- H diffusion along the coincidence interface of Rh(111) with bcc Ta(110), 6:5 interface supercell, azimuthal rotation 19.5°, misfit strain of -0.4% and -2.4% taken up by Ta: DFT (r2SCAN) (remark: this method missed its lab check; an idealized interface; the defect probably lies lower away from the interface) interstitial H migration energy along [-101] 0.45 eV, interstitial H migration energy along [1-21] 0.45 eV